DFT results

1. electron-induced dipolar dissociation of gaseous SnF(NH2)3 into SnF(NH2)2⁺ and NH2⁻: ωB97M-V//ωB97X-D3(BJ) (remark: not checked against measurements) Eth (thermochemical, 0 K) 10.01 eV
2. gas-phase dissociative ionization e⁻ + HfI(NMe2) → Hf(NMe2) + I⁺ + 2 e⁻: PBE0-D3(BJ)//ωB97X-D3(BJ) (remark: not checked against measurements; includes a large, rough spin-orbit shift) Eth (thermochemical, 0 K) 14.08 eV
3. the gas-phase dissociative electron attachment e⁻ + Cr(CO)3 → Cr(CO)2⁻ + CO: PBE0-D3(BJ)//ωB97X-D3(BJ) (remark: not checked against measurements; a ground state's spin is unsure) Eth (thermochemical, 0 K) 0.51 eV
4. the gas-phase dissociative ionization e⁻ + InCl2(OH) → InCl(OH) + Cl⁺ + 2 e⁻: PBE0-D3(BJ)//ωB97X-D3(BJ) (remark: not checked against measurements) Eth (thermochemical, 0 K) 16.61 eV
5. the gas-phase dissociative electron attachment e⁻ + Zr(MeCp)Me(OMe) → Zr(MeCp)Me⁻ + OCH3: r2SCAN-D4//ωB97X-D3(BJ) (remark: not checked against measurements; a ground state's spin is unsure) Eth (thermochemical, 0 K) 4.35 eV
6. the gas-phase dissociative electron attachment e⁻ + Zr(CH2SiMe3)Cl3 → ZrCl3 + CH2SiMe3⁻: r2SCAN-D4//ωB97X-D3(BJ) (remark: not checked against measurements) Eth (thermochemical, 0 K) 2.33 eV
7. gas-phase dissociative electron attachment e⁻ + SiMe2(SiH3) → SiMe(SiH3) + CH3⁻: ωB97M-V//ωB97X-D3(BJ) (remark: not checked against measurements) Eth (thermochemical, 0 K) 2.69 eV
8. the gas-phase dissociative electron attachment e⁻ + ZrClI → ZrCl + I⁻: r2SCAN-D4//ωB97X-D3(BJ) (remark: not checked against measurements; a ground state's spin is unsure) Eth (thermochemical, 0 K) 0.82 eV